DFT results

crystal & symmetry & case & method & remark & result \\
\hline
WMo2 & Fmmm & (010) surface, 11.2 Å film & MACE-MPA-0 (machine-learned potential) & - & surface energy γ 2.94 J/m2 \\
Ta2O5 & Cmmm & (010) surface, 19.5 Å film & RPBE & - & ionisation energy 5.47 eV \\
spinel MgIn2O4 & Fd-3m & neutral In vacancy, 28-atom cell, from the pure elements & PBE+D3(BJ) & doubtful: it includes the strain energy of another functional's geometry & formation energy E_f 8.35 eV \\
chalcopyrite zinc tin antimonide(110) & - & 6.6 Å thick film & SCAN & doubtful: it includes the strain energy of another functional's geometry & surface energy γ 0.57 J/m2 \\